Computed values

1. NiZn (space group Pm$\bar{3}$m), using the NiNb cell parameters: r2SCAN mean distance to the nearest neighbour 2.651 Å, mean distance from the Zn site to its 8 nearest neighbours 2.651 Å
2. InGa$_{6}$As$_{3}$Sb$_{4}$ (space group R3m), (0001) plane strained biaxially by -2%: r2SCAN volume 26.3 Å³ per atom
3. CoRhCl$_{6}$ (space group R$\bar{3}$), pressurized to 12 GPa: PBEsol magnetic moment 0.00 μB per atom
4. PdAgSn$_{6}$ (space group R$\bar{3}$): MACE-MPA-0 (machine-learned potential) elastic constant C44 5.37 GPa, Poisson's ratio (Hill average) 0.442, longitudinal speed of sound in a polycrystal 2.682 km/s, transverse speed of sound in a polycrystal 0.866 km/s, elastic Debye temperature 99.82 K